Computed values

r2SCAN+rVV10 gives self-diffusion in bulk Rh (remark: the same calculation in r2SCAN missed its lab check) a Rh vacancy formation energy of 1.97 eV and an E^f$_{SIA}$ (Rh) of 6.83 eV.